When an ordered NaLiTe<sub>0.5</sub>Se<sub>0.5</sub>(11-20) slab (space group R3m, no. 160) (7.1 Å thin film) is calculated with PBEsol+D3(BJ), the electron affinity χ is 2.42 eV.
When an ordered Cd<sub>0.5</sub>Zn<sub>0.5</sub>Se(11-20) slab (space group P3m1, no. 156) (8.4 Å thin film) is calculated with PBEsol, the electron affinity χ is 4.23 eV.
Measurements on CdSe (hexagonal, P63mc) find an electron affinity of 4.95 eV. When the (110) surface of zinc-blende CdSe (space group F-43m) (12.9 Å film) is calculated with PBEsol, the electron affinity χ is 4.56 eV.
We ran PBEsol on the (11-20) surface of ZnGeN2 (space group R3m) (4.8 Å film) and found that its electron affinity χ is 5.11 eV.
We ran HSE06@PBE on a 2D slab of SnSO<sub>4</sub> (tin(II) sulfate) (space group Pnma, no. 62) (layer count 1) and found that its electron affinity χ is 3.37 eV.
When a 2D slab of Sc<sub>2</sub>Te<sub>3</sub> (scandium sesquitelluride) (space group R-3m, no. 166) (2-layer stack) is calculated with PBE+D3(BJ), the electron affinity χ is 4.84 eV.
When the (0001) surface of alpha-quartz GeO2 (space group P3221) (5.7 Å film) is calculated with PBE+D3, the electron affinity χ is 6.17 eV.
We ran HSE06@PBE on an InAlO<sub>3</sub>(10-10) slab (space group P6<sub>3</sub>/mmc, no. 194) (11.3 Å thin film) and found that its electron affinity χ is 3.91 eV.
We ran LAK on the (11-20) surface of ZrSiC2 (space group R3m) (9.9 Å film) and found that its electron affinity χ is 2.75 eV.
When a MgCd<sub>2</sub>Zn<sub>3</sub>O<sub>6</sub>(10-10) slab (space group P31m, no. 157) (15.3 Å thin film) is calculated with r2SCAN+D4, the electron affinity χ is 4.45 eV.
When a rhombohedral sodium metaniobate(11-20) slab (space group R3c, no. 161) (5.5 Å thin film) is calculated with PBEsol, the electron affinity χ is 2.47 eV.
We ran HSE06@PBE on the Cd₃SSeTe (100) surface (space group Imm2, no. 44) (thickness t = 6.6 Å) and found that its electron affinity χ is 3.97 eV.